Calculated properties

Within r²SCAN, a freestanding 2.3-nm-diameter nanowire oriented along the [110] direction of gold (Au) in Fm-3m (69 atoms per unit cell) is found to have a share of the bulk's bonds lost in the ideal cut (bonds of up to 3.5 Å) of 11 % and a share of undercoordinated atoms in the ideal cut of 38 %. A freestanding 1.15-nm-diameter nanowire oriented along the [2-1-10] direction of ditantalum nitride (Ta2N) in P-3m1 (24-atom Ta16N8 repeat unit) was studied in r²SCAN, where its share of the bulk's bonds lost in the ideal cut (bonds of up to 2.61 Å) equals 10 % and its share of undercoordinated atoms in the ideal cut equals 29 %. A freestanding 1.95-nm-diameter nanowire oriented along the [100] direction of molybdenum (Mo) in Im-3m (60 atoms per unit cell) was studied in r²SCAN, where its share of the bulk's bonds lost in the ideal cut (bonds of up to 3.28 Å) equals 14 % and its share of undercoordinated atoms in the ideal cut equals 47 %. Within r²SCAN, a freestanding 1.86-nm-diameter nanowire oriented along the [2-1-10] direction of tungsten carbide (WC) in P-6m2 (76-atom W38C38 repeat unit) is found to have a share of the bulk's bonds lost in the ideal cut (bonds of up to 2.64 Å) of 12 % and a share of undercoordinated atoms in the ideal cut of 33 %. A freestanding 0.56-nm-diameter nanowire oriented along the [110] direction of zirconium trialuminide (Al3Zr) in I4/mmm (D023, Al6Zr2 per 8-atom repeat) was studied in r²SCAN, where its share of the bulk's bonds lost in the ideal cut (bonds of up to 3.4 Å) equals 46 % and its share of undercoordinated atoms in the ideal cut equals 100 %. A freestanding 1.47-nm-diameter nanowire oriented along the [111] direction of cobalt aluminide (CoAl) in Pm-3m (74-atom Al37Co37 repeat unit) was studied in GGA-PBEsol, where its share of the bulk's bonds lost in the ideal cut (bonds of up to 2.93 Å) equals 16 % and its share of undercoordinated atoms in the ideal cut equals 49 %. A freestanding 1.18-nm-diameter nanowire oriented along the [2-1-10] direction of Pt2Al3 in P-3m1 (29-atom Al17Pt12 repeat unit) was studied in r²SCAN, where its share of the bulk's bonds lost in the ideal cut (bonds of up to 3.09 Å) equals 20 % and its share of undercoordinated atoms in the ideal cut equals 69 %.